First-principles data

MS1 gives orthorhombic In2Ga2Te3S [Fmm2, #42] (remark: doubtful: the cell and its end members may not have kept one structure) a mixing energy relative to InGaTe2 and InGaS2 in the I4/mcm structure of 12.43 meV/atom.